LiVN2 in Pna2_1, no. 33 | HSE | theoretical E_g^dir 2.69 eV | bandgap calculated with spin–orbit coupling (SOC) 2.28 eV
Ag2BeGeSe4 in I-4, no. 82 | HSE | theoretical E_g^dir 1.69 eV | bandgap calculated with spin–orbit coupling (SOC) 1.64 eV
Cs2PbCu2Br6 in C2/m, no. 12 | HSE | theoretical E_g^dir 2.90 eV | bandgap calculated with spin–orbit coupling (SOC) 2.46 eV | theoretical smallest same-k valence-to-conduction gap with SOC 2.61 eV
Ag2SiTe2Se in Cmc2_1, no. 36 | HSE | theoretical E_g^dir 1.46 eV | bandgap calculated with spin–orbit coupling (SOC) 1.04 eV | theoretical smallest same-k valence-to-conduction gap with SOC 1.27 eV
Rb2VI2Cl4 in I4/mmm, no. 139 | r²SCAN+U+rVV10 | theoretical E_g^dir 0.61 eV | bandgap calculated with spin–orbit coupling (SOC) 0.34 eV
In3SbS6 in P2_1/m, no. 11 | HSE | theoretical E_g^dir 2.31 eV | bandgap calculated with spin–orbit coupling (SOC) 2.24 eV | theoretical smallest same-k valence-to-conduction gap with SOC 2.28 eV
Rb2TeSe2 in Cmc2_1, no. 36 | r²SCAN+rVV10 | theoretical E_g^dir 1.10 eV | bandgap calculated with spin–orbit coupling (SOC) 0.98 eV
silver hexathiohypodiphosphate in P2_12_12_1, no. 19 | r²SCAN | theoretical E_g^dir 1.95 eV